Simulation summary

At the r²SCAN level, an In atom (bonded to 5 O and 1 H; to 5 O without the defect; 2.02 Å from the defect) at interstitial H (charge -1; as H on metal; nearest metals In at 1.8 Å, In at 2.0 Å, In at 2.9 Å, In at 3.1 Å and In at 3.1 Å) in amorphous In2O3 (remark: not checked against measurements; a learned potential made the glass; usually not the lowest form at this charge; includes a lasting rearrangement of the glass; without the cell's charged background, about 0.2 eV higher per unit of positive charge; with the core hole its sign may differ) shows an initial-state In 1s core-level binding energy shift relative to the In average in the defect-free film of -0.29 eV and an initial-state contribution to the In 1s binding energy shift, referenced to the same atom with no defect present of -0.04 eV.